Simulation summary

Within HSE06 hybrid DFT, TaRh2 (space group No. 63) is found to have a cell volume per atom of 14.9 Å³ per atom.